At the r²SCAN+rVV10 level, hydroxylated anatase TiO2(001), with 4.7 terminal OH per nm², after adsorbing 3.1 HCl per nm² (1.28 nm² cell) (remark: from a provisional projection) shows an average Cl–Ti ICOHP of added Cl bonded to 1 Ti of -2.95 eV and a mean ICOBI per Cl–Ti bond, added Cl with 1 Ti neighbours of 0.56.